Relaxed structures from a DFT study of Ru at the Σ9 (114)[1-10] symmetric tilt grain boundary in fcc Ir

They can include metastable forms and reference structures, such as a clean host or a free molecule. Learned potentials proposed many of the starting structures, and made any amorphous part.

A bicrystal and its third vector (Ir199Ru), relaxed in r2SCAN:
200
Lattice="10.8752 0 0 5.4376 11.5349 0.0013 0 0.0026 23.2762" pbc="T T T"
Ir 4.758 9.441 0.512
Ir 7.477 9.439 0.513
Ir 10.197 9.441 0.512
Ir 12.915 9.441 0.512
Ir 3.399 4.57 0.563
Ir 6.118 4.571 0.563
Ir 8.837 4.571 0.563
Ir 11.556 4.57 0.563
Ir 0.68 0.214 0.771
Ir 3.399 0.214 0.771
Ir 6.118 0.215 0.772
Ir 8.837 0.215 0.772
Ir 6.117 7.226 1.706
Ir 8.837 7.226 1.706
Ir 11.556 7.225 1.706
Ir 14.274 7.225 1.706
Ir 2.04 2.497 1.785
Ir 4.759 2.495 1.785
Ir 7.478 2.496 1.786
Ir 10.196 2.495 1.785
Ir 6.118 9.692 2.723
Ir 8.837 9.692 2.723
Ir 11.556 9.691 2.723
Ir 14.274 9.691 2.723
Ir 4.758 5.183 2.881
Ir 7.477 5.183 2.881
Ir 10.197 5.183 2.881
Ir 12.915 5.18 2.883
Ir 0.681 0.714 3.38
Ir 3.398 0.714 3.38
Ir 6.118 0.714 3.382
Ir 8.837 0.714 3.382
Ir 4.759 7.765 3.959
Ir 7.477 7.766 3.961
Ir 10.196 7.765 3.959
Ir 12.915 7.767 3.964
Ir 3.4 3.265 4.18
Ir 6.118 3.266 4.179
Ir 8.837 3.266 4.179
Ir 11.555 3.265 4.18
Ir 7.477 10.378 4.89
Ir 10.198 10.378 4.892
Ir 12.915 10.376 4.892
Ir 15.632 10.378 4.892
Ir 3.397 5.841 5.205
Ir 6.117 5.841 5.202
Ir 8.838 5.841 5.202
Ir 11.558 5.841 5.205
Ir 2.04 1.365 5.617
Ir 4.757 1.371 5.613
Ir 7.477 1.364 5.619
Ir 10.198 1.371 5.613
Ir 6.117 8.443 6.208
Ir 8.838 8.443 6.208
Ir 11.56 8.445 6.216
Ir 14.27 8.445 6.216
Ir 2.04 3.888 6.456
Ir 4.759 3.893 6.458
Ir 7.477 3.892 6.458
Ir 10.196 3.893 6.458
Ir 6.116 10.97 7.138
Ir 8.839 10.97 7.138
Ir 11.562 10.962 7.146
Ir 14.268 10.962 7.146
Ir 4.757 6.522 7.488
Ir 7.477 6.523 7.488
Ir 10.197 6.522 7.488
Ir 12.915 6.535 7.501
Ir 6.118 1.949 7.901
Ir 8.837 1.949 7.901
Ir 3.4 1.951 7.901
Ir 11.555 1.951 7.901
Ir 4.744 9.045 8.516
Ir 7.477 9.045 8.515
Ir 10.211 9.044 8.516
Ru 12.915 9.037 8.524
Ir 3.399 4.579 8.629
Ir 6.118 4.581 8.631
Ir 8.837 4.581 8.631
Ir 11.556 4.579 8.629
Ir 2.04 0.091 9.443
Ir 4.762 0.091 9.444
Ir 7.478 0.079 9.438
Ir 10.193 0.091 9.444
Ir 3.398 7.132 9.822
Ir 6.117 7.13 9.826
Ir 8.838 7.13 9.826
Ir 11.557 7.132 9.822
Ir 2.04 2.735 10.014
Ir 4.759 2.735 10.014
Ir 7.477 2.737 10.015
Ir 10.195 2.735 10.014
Ir 6.117 9.701 10.765
Ir 8.838 9.701 10.765
Ir 11.558 9.692 10.761
Ir 14.272 9.692 10.761
Ir 3.397 4.844 11.18
Ir 6.117 4.846 11.18
Ir 8.838 4.846 11.18
Ir 11.558 4.844 11.18
Ir 3.399 2.094 12.147
Ir 6.118 2.093 12.147
Ir 8.836 2.093 12.147
Ir 11.555 2.094 12.147
Ir 4.758 6.973 12.194
Ir 7.478 6.974 12.196
Ir 10.197 6.973 12.194
Ir 12.915 6.974 12.195
Ir 7.477 11.322 12.407
Ir 10.196 11.323 12.406
Ir 12.915 11.318 12.4
Ir 15.634 11.323 12.406
Ir 2.04 4.316 13.343
Ir 4.758 4.316 13.342
Ir 7.477 4.315 13.342
Ir 10.197 4.316 13.342
Ir 6.118 9.045 13.426
Ir 8.837 9.045 13.427
Ir 11.556 9.046 13.425
Ir 14.274 9.046 13.425
Ir 2.04 1.85 14.357
Ir 4.759 1.85 14.358
Ir 7.477 1.851 14.358
Ir 10.196 1.85 14.358
Ir 3.399 6.361 14.515
Ir 6.118 6.36 14.516
Ir 8.837 6.36 14.516
Ir 11.556 6.361 14.515
Ir 7.477 10.827 15.018
Ir 10.196 10.827 15.018
Ir 12.915 10.827 15.017
Ir 15.634 10.827 15.018
Ir 3.399 3.774 15.597
Ir 6.118 3.775 15.597
Ir 8.837 3.775 15.597
Ir 11.556 3.774 15.597
Ir 4.758 8.275 15.817
Ir 7.477 8.276 15.817
Ir 10.197 8.275 15.817
Ir 12.915 8.275 15.818
Ir 0.68 1.164 16.525
Ir 3.399 1.164 16.525
Ir 6.118 1.164 16.525
Ir 8.837 1.164 16.525
Ir 4.759 5.702 16.836
Ir 7.477 5.701 16.836
Ir 10.196 5.702 16.836
Ir 12.915 5.702 16.837
Ir 6.118 10.175 17.254
Ir 8.837 10.175 17.254
Ir 11.556 10.175 17.254
Ir 14.274 10.175 17.254
Ir 2.04 3.1 17.845
Ir 4.759 3.1 17.845
Ir 7.477 3.1 17.845
Ir 10.196 3.1 17.845
Ir 6.118 7.648 18.095
Ir 8.837 7.648 18.095
Ir 11.556 7.648 18.095
Ir 14.275 7.648 18.095
Ir 2.04 0.571 18.774
Ir 4.759 0.571 18.774
Ir 7.477 0.571 18.774
Ir 10.196 0.571 18.774
Ir 3.399 5.022 19.124
Ir 6.118 5.022 19.124
Ir 8.837 5.022 19.124
Ir 11.555 5.022 19.124
Ir 4.758 9.589 19.537
Ir 7.477 9.589 19.538
Ir 10.196 9.589 19.537
Ir 12.915 9.589 19.538
Ir 3.399 2.498 20.154
Ir 6.118 2.498 20.154
Ir 8.837 2.498 20.154
Ir 11.556 2.498 20.154
Ir 4.759 6.961 20.27
Ir 7.477 6.962 20.27
Ir 10.196 6.961 20.27
Ir 12.915 6.961 20.27
Ir 6.118 11.447 21.08
Ir 8.837 11.447 21.08
Ir 11.556 11.446 21.079
Ir 14.274 11.446 21.079
Ir 4.759 4.414 21.469
Ir 7.477 4.413 21.47
Ir 10.196 4.414 21.469
Ir 12.915 4.413 21.469
Ir 6.118 8.808 21.653
Ir 8.837 8.808 21.653
Ir 11.555 8.808 21.653
Ir 14.275 8.808 21.653
Ir 2.04 1.836 22.403
Ir 4.759 1.836 22.403
Ir 7.477 1.836 22.403
Ir 10.196 1.836 22.403
Ir 4.758 6.7 22.819
Ir 7.477 6.701 22.82
Ir 10.196 6.7 22.819
Ir 12.915 6.7 22.819

A bicrystal and its third vector (Ir49Ru), relaxed in r2SCAN:
50
Lattice="2.7188 0 0 0 11.5349 0.0027 -0.0001 0.0054 23.2677" pbc="T T T"
Ir 2.04 9.444 0.517
Ir 0.68 4.577 0.57
Ir 0.68 0.212 0.772
Ir 0.68 7.23 1.712
Ir 2.04 2.497 1.782
Ir 0.68 9.696 2.729
Ir 2.04 5.188 2.889
Ir 0.68 0.718 3.38
Ir 2.04 7.769 3.964
Ir 0.68 3.269 4.179
Ir 2.04 10.379 4.901
Ir 0.68 5.85 5.216
Ir 2.04 1.373 5.613
Ir 0.68 8.454 6.226
Ir 2.04 3.891 6.456
Ir 0.68 10.959 7.153
Ir 2.04 6.546 7.505
Ir 0.68 1.948 7.898
Ru 2.04 9.04 8.522
Ir 0.68 4.584 8.624
Ir 2.04 0.074 9.436
Ir 0.68 7.143 9.811
Ir 2.04 2.741 10.011
Ir 0.68 9.684 10.75
Ir 0.68 4.847 11.176
Ir 0.68 2.084 12.138
Ir 2.039 6.975 12.186
Ir 2.04 11.323 12.39
Ir 2.04 4.322 13.337
Ir 0.68 9.054 13.413
Ir 2.04 1.856 14.353
Ir 0.68 6.366 14.51
Ir 2.04 10.828 15.006
Ir 0.68 3.778 15.591
Ir 2.04 8.278 15.812
Ir 0.68 1.168 16.516
Ir 2.04 5.704 16.83
Ir 0.68 10.18 17.249
Ir 2.04 3.104 17.841
Ir 0.68 7.651 18.09
Ir 2.04 0.575 18.765
Ir 0.68 5.028 19.118
Ir 2.039 9.594 19.529
Ir 0.68 2.505 20.147
Ir 2.04 6.966 20.267
Ir 0.68 11.45 21.068
Ir 2.039 4.418 21.467
Ir 0.68 8.815 21.648
Ir 2.039 1.836 22.394
Ir 2.04 6.709 22.817
